We ran BLYP+D3 on the (100) surface of BaAl2Te4 [P4/nbm] (12.7 Å film) (remark: doubtful: it includes the strain energy of another functional's geometry) and found that its E_surf is 0.37 J/m2. When the (0001) surface of Mo3CsS3 [P6_3/m, #176] (4.4 Å slab) is calculated with HISS+SOC (remark: doubtful: it includes the strain energy of another functional's geometry), the E_surf is 0.87 J/m2.